Calculated properties

Calculations on a (112̄0)-oriented trigonal CoAl₂ surface in P3̄m1, No. 164 (5.5 Å thick) with DFT (PBEsol) yield a surface energy of 1.8 J/m².